wurtzite GaN (space group P63mc), Sc on Ga's site next to Zn on Ga's site, charge 0, spin 1/2, about Cs symmetry, nucleus: Ga with 4 N at 1.94 to 1.95 Å, 4.43 Å from the atom with the most spin, mean of 2 alike by HSE06 hybrid DFT (remark: the isotropic part lacks core polarization) => principal value of A(⁶⁹Ga) closest to zero -9.71 MHz, ⁶⁹Ga principal hyperfine coupling constant (second largest in magnitude) -12.0 MHz, largest-magnitude principal value of the ⁶⁹Ga hyperfine tensor -12.3 MHz
monoclinic Ga2O3, Al replacing Ga adjacent to Ti replacing Ga, charge 0, spin 1/2, on the Ga site with 6 O at a mean 2.00 Å and the Ga site with 6 O at a mean 2.00 Å, about C1 symmetry, nucleus: Ga with 4 O at 1.83 to 1.87 Å, 3.29 Å from the atom with the most spin by HSE06 hybrid DFT (remark: rough, as it's sensitive to the k-mesh; the isotropic part lacks core polarization) => principal value of A(⁶⁹Ga) closest to zero 42.8 MHz, ⁶⁹Ga principal hyperfine coupling constant (second largest in magnitude) 43.5 MHz, largest-magnitude principal value of the ⁶⁹Ga hyperfine tensor 47.5 MHz